DFT results

With DFT (r2SCAN), we obtain for MnB (001) (I41/amd) a surface energy of 2.3 J/m2.
With a dielectric-dependent hybrid + SOC, we obtain for the KNbO3/AgNbO3 heterojunction on a (001) BaHf0.25Ti0.75O3 substrate (remark: this method failed a lab check: barrier for electrons) an electron barrier from the first layer into the second of 0.000839 eV.
With HSE06 + SOC, we obtain for the GaAs/Al0.0625Ga0.9375As0.125P0.625Sb0.25 heterojunction on a (001) GaAs substrate a hole barrier from the first layer into the second of -0.0788 eV and a calculated first layer's gap of 1.30 eV.
With r2SCAN+rVV10 with HSE06 band edges, we obtain for TiO2 (110) (P42/mnm) deposited on trigonal Te (10-10), coincidence cell 2 a valence offset (film less substrate) of -3.00 eV and a conduction offset (film less substrate) of -0.0383 eV.
With DFT (r2SCAN), we obtain for (Cs,Ac)Ox-inserted amorphous SiO2/HfO2 (inserted cations: 75% Cs, 25% Ac) (remark: a learned potential made the glass) an added thickness of 3.81 Å and an energy per cation from its crystalline oxide of -1.35 eV.
Calculations on fcc Al (110)/cubic GaN (110) with r2SCAN+rVV10 yield a shortest distance across of 1.86 Å and an interface dipole of -0.336 eV.
With r2SCAN with HSE06 band edges, we obtain for Sb on CdSe(0001) (remark: this method failed a lab check: a barrier's change between two contacts on one III–V crystal; this method failed a lab check: a barrier's change between two nitrides or other such compounds on Si or Ge) an electron barrier of -0.570 eV and a hole barrier of 1.98 eV.
Calculations on NbSi2 on CdSe(0001) with DFT (r2SCAN) yield an interface energy of 1.53 J/m².
Calculations on CoGa on an InAs (100) substrate with DFT (r2SCAN) yield an interface energy of 0.813 J/m².
Calculations on cubic ZnS (100) contacted by cubic ZrC (100) with r2SCAN+rVV10 with HSE06 band edges (remark: this method failed a lab check: a barrier's change between two metals on one substrate) yield an electron barrier of 2.08 eV and a hole barrier of 1.33 eV.
With r2SCAN+rVV10 with HSE06 band edges, we obtain for orthorhombic MgSiN2 (010) deposited on hexagonal GaN (11-20), coincidence cell 2 a valence offset (film less substrate) of -0.885 eV and a conduction offset (film less substrate) of 1.50 eV.
With DFT (r2SCAN), we obtain for cubic ZrN (100) a work function of 2.1 eV. Experimentally, ZrN (Fm-3m) has a work function of 3.9 eV.
Calculations on cubic FeNi3 (100)/fcc Th (100) with r2SCAN+rVV10 yield a work of separation of 4.01 J/m², a shortest distance across of 2.76 Å and a contact potential of 1.22 eV.
Calculations on Pt2InSn (P-6m2) with DFT (r2SCAN) yield a volume of 20 Å³/atom.
With r2SCAN+rVV10, we obtain for fcc Ag (111)/trigonal Li2ZrF6 (20-21) a shortest distance across of 2.59 Å and an interface dipole of 0.326 eV.
With r2SCAN+rVV10 with HSE06 band edges, we obtain for rhombohedral RbErO2 (10-14) deposited on monoclinic PbTi3O7 (001) (remark: 4f levels left out) a valence offset (film less substrate) of -0.966 eV and a conduction offset (film less substrate) of 0.837 eV.
Calculations on Mn3Fe2CoNi3 (P4mm) with DFT (r2SCAN) yield a shear modulus of 64 GPa and a Young's modulus of 168 GPa.
Calculations on pyrochlore La2Zr2O7 (110) deposited on cubic La2Hf2O7 (110) with r2SCAN+rVV10 with HSE06 band edges yield a valence offset (film less substrate) of -0.101 eV and a conduction offset (film less substrate) of -0.459 eV.
Calculations on a film of amorphous SiTiO4 on GaN with r2SCAN with hybrid band edges (remark: a learned potential made the glass) yield a hole barrier of 1.85 eV.
With r2SCAN+rVV10, we obtain for monolayer PdSe2 on Nb2CS2 a unrelaxed work of separation of 0.317 J/m², a spacing of 2.99 Å, a work function of the contact of 5.94 eV and a change of vacuum level on adding the sheet of -0.450 eV.
With HSE06 + SOC, we obtain for the ZnS1−xTex (x = 0.5)/AlxGa1−xP (x = 0.75) heterojunction on a (110) GaAs0.71P0.29 substrate a hole barrier from the first layer into the second of 0.316 eV, a calculated first layer's gap of 2.21 eV and a calculated second layer's gap of 2.11 eV.
With r2SCAN+rVV10 with HSE06 band edges, we obtain for ZrS2 on WS2 an electron barrier from the lower sheet into the upper of -1.21 eV.
Calculations on R-3m Ti5Al2C3(0001) on Fm-3m MgO(100) with r2SCAN+rVV10 with HSE06 band edges (remark: this method failed a lab check: a barrier's change between two metals on one substrate) yield an electron barrier of 2.21 eV and a hole barrier of 4.48 eV.
With r2SCAN+rVV10, we obtain for rutile RuO2 (110)/ε-GaSe (0001) (remark: this method failed a lab check: work of separation) a work of separation of 0.339 J/m².